Compound & Symmetry & Case & Theory & Remark & Result \\
\hline
quartz (silica) & No. 154 & Ga–Mg defect pair (GaSi–MgSi) & HSE & - & (0/-1) defect level above the top of the valence band 2.62 eV; (0/-1) defect level below the bottom of the conduction band 5.16 eV; (-1/-2) defect level above the top of the valence band 3.46 eV; (-1/-2) defect level below the bottom of the conduction band 4.32 eV \\
Co₃Ni intermetallic & No. 221 & (110) surface plane, outermost layer a half-occupied layer of Co, subsurface CoNi & r²SCAN & - & outward relaxation of surface Co atoms relative to the slab center -0.16 Å \\
cesium potassium cobalt fluoride (Cs₂KCoF₆) & No. 71 & (001) surface plane, outermost layer F, subsurface 2 Cs, from the bulk band edges & r²SCAN+U & - & electron affinity (EA) 3.8 eV \\
rubidium ozonide (101̄) & No. 14 & outermost layer O, subsurface Rb, from the bulk band edges & HSE & - & electron affinity (EA) 2.7 eV \\
barium dititanate & No. 62 & native O interstitial (Oᵢ) & r²SCAN with HSE06 band edges & - & number of unpaired electrons (q = +2) 0.00; number of unpaired electrons (q = +1) 1; number of unpaired electrons (q = 0) 0.00; number of unpaired electrons (q = -2) 0.00 \\
silver fluoride (Ag₃F₈) & No. 14 & (111̄) surface plane, outermost layer a half-occupied layer of F, subsurface F, Ag, a half-occupied layer of F and F, from the bulk band edges & r²SCAN & - & electron affinity (EA) 8.1 eV \\
beta-dicalcium silicate & No. 14 & Mn dopant on a Ca site (MnCa) & HSE & further charges may be stable & (+2/+1) defect level above the top of the valence band 0.14 eV; (+2/+1) defect level below the bottom of the conduction band 6.50 eV; (+1/0) defect level above the top of the valence band 1.74 eV; (+1/0) defect level below the bottom of the conduction band 4.90 eV; (0/-3) defect level above the top of the valence band 6.45 eV; (0/-3) defect level below the bottom of the conduction band 0.20 eV \\
HZO & No. 7 & Al–Al defect pair (AlHf–AlHf), chemically ordered alloy & HSE & - & metastable (-1/-2) defect level above the top of the valence band 1.37 eV; metastable (-1/-2) defect level below the bottom of the conduction band 4.22 eV \\
rhombohedral Al4C3 & R-3m & B on C's site, site 3a at 0 0 0, in the growth that favours it most & r²SCAN with HSE06 band edges & - & formation energy with the Fermi level at midgap 0.10 eV \\
CaAs & P-62m & neutral Ca vacancy, site 3f at 0.32 0 0, Ca-rich & r²SCAN+rVV10 & - & formation energy without structural relaxation 4.41 eV; change in total magnetic moment 0.0 μ_B \\
InSb₂Se & No. 160 & - & r²SCAN+rVV10 & - & energy of exfoliation 28.1 meV Å⁻²; E_exf per atom 102 meV per atom; N(E_F) of the monolayer 0.68 per eV per atom; work function difference ΔΦ between the two faces of the monolayer 0.92 eV; layer thickness d (between outermost atomic centres) 5.26 Å \\
LaMg₄Rh intermetallic & No. 51 & (001) surface plane, outermost layer La, subsurface 2 Mg & r²SCAN & - & E_vac − E_F 2.7 eV \\
LiTa3O8 & P21/c & (10-1) surface, ending in O over 2 O and O, from the bulk band edges & HSE & - & VBM depth below vacuum 10.0 eV \\
indium aluminum arsenide (InAl₃As₄) & No. 215 & Sn dopant on an In site (SnIn) & HSE & - & (+1/0) defect level above the top of the valence band 2.07 eV; (+1/0) defect level below the bottom of the conduction band 0.11 eV; (0/-1) defect level above the top of the valence band 2.18 eV; (0/-1) defect level below the bottom of the conduction band 0.00 eV \\
K2AlF5·H2O & Cmcm & Si on Al's site & HSE & - & (+1/-1) defect level above the top of the valence band 6.93 eV; (+1/-1) defect level below the bottom of the conduction band 1.42 eV \\
sinoite (disilicon dinitride oxide) & - & C–vacancy defect pair (CN–VN) & r²SCAN & C_N–v_N can rearrange into a lower defect; at or just beyond a band edge in HSE06 & (-2/-3) defect level above the top of the valence band 6.06 eV \\
TiMnPd₆ intermetallic & No. 123 & (112) surface plane, outermost layer TiMnPd₆, subsurface TiMnPd₆ & r²SCAN & - & local magnetic moment of the topmost Mn atoms 4.32 μ_B \\
copper iridium oxide (CuIr₂O₆) & No. 136 & (101) surface plane, outermost layer a half-occupied layer of Cu, subsurface O & r²SCAN & - & surface energy γ 1.6 J/m² \\
Nd3CuGeS7 & P63 & (11-20) surface, ending in Nd over NdS, from the bulk band edges & r²SCAN & 4f levels left out & electron affinity (EA) 2.3 eV \\
niobium aluminum carbide (Nb₃AlC₂) & No. 194 & (101̄0) surface plane, outermost layer 0.5 Al (out of NbAl), subsurface Nb (out of NbC), C (out of NbC), NbAl₀.₅ (out of NbAl) and NbC & r²SCAN & - & surface energy γ 2.1 J/m² \\
bulk 2H-tungsten diselenide & No. 194 & Sᵢ diffusion, neutral charge state & HSE & - & migration energy barrier E_m parallel to the (0 0 1) plane 0.69 eV \\
baddeleyite-type hafnia & - & N–H defect pair (N_O–Hᵢ) & HSE & the host may rearrange around N_O–H_i(+5); N_O–H_i(+5) may not be converged & complex binding energy (N_O⁺⁴ + Hᵢ⁺¹ ⇌ (N_O–Hᵢ)⁺⁵, positive = bound) -0.64 eV \\
NiCu₂Zn intermetallic & No. 123 & neutral Zn vacancy (VZn), Zn-rich chemical potentials & r²SCAN & - & defect formation energy 1.9 eV \\
Ag3Hg2In3Te8 & P-4 & (110) surface, ending in AgHg2InTe4 over Ag2In2Te4 and, on the other side, ending in Ag2In2Te4 over AgHg2InTe4 & r²SCAN+rVV10 & - & average surface energy 0.36 J/m²; half the trace of the mean surface stress tensor (tensile positive) 0.5 N/m \\